## KZnAs (P63/mmc)
r2SCAN+rVV10 results
remark: without LO-TO splitting
top zone-centre optical mode: 245 cm-1

## rubidium hexafluorohafnate(IV) (Rb2HfF6) (P-3m1)
r2SCAN+rVV10 results
remark: without LO-TO splitting
top zone-centre optical mode: 594 cm-1

## elpasolite Cs2KAlF6 (Fm-3m)
DFT (r2SCAN) results
remark: without LO-TO splitting
top zone-centre optical mode: 553 cm-1

## cesium lead oxide (Cs2PbO3) (Cmcm)
hybrid DFT (HSE06) results
remark: without LO-TO splitting
top zone-centre optical mode: 597 cm-1

## Cs2LiTlF6 (Fm-3m)
DFT (r2SCAN) results
remark: without LO-TO splitting
top zone-centre optical mode: 431 cm-1

## Tl2BeSiTe4 (I-42m)
r2SCAN+rVV10 results
remark: without LO-TO splitting
top zone-centre optical mode: 432 cm-1

## potassium lithium telluride (KLiTe) (P6_3/mmc)
r2SCAN+rVV10 results
remark: without LO-TO splitting
top zone-centre optical mode: 338 cm-1

## potassium hexafluorotantalate(V) (KTaF6) (Fm-3m)
DFT (PBEsol) results
remark: without LO-TO splitting
top zone-centre optical mode: 683 cm-1